Q: What does DFT-LDA give for SnY₂ (P4/nmm)?
A: The energy of formation is -0.67 eV per atom.

Task: estimate the DFT-LDA result for AgF₃Mn (Pm3̄m).
Answer: energy of formation -1.90 eV per atom